DFT results

formula  symmetry  case  method  remark  axial component b of the ¹⁸¹Ta hyperfine tensor (A∥ = A_iso + 2b) [MHz]
monoclinic HfO2  P21/c  Ta on Hf's site next to Zr on Hf's site, charge 0, spin 1/2, about C1 symmetry, nucleus: Ta with 7 O at 2.01 to 2.23 Å, part of the defect and with the most spin  DD-PBE0 on HSE06 geometries  transition-metal guests' couplings missed their lab check; the orbital term is left out, and may be large; the isotropic part lacks core polarization  82.2